{"formula": "BaTaO3", "sg": "Pm-3m", "case": "(211) surface", "xc": "r²SCAN", "surface energy [J m-2]": 1.31}
{"formula": "AgIn16O32Zn7", "sg": "P-43m, cubic", "xc": "r2SCANh", "computed band gap [eV]": 0.89}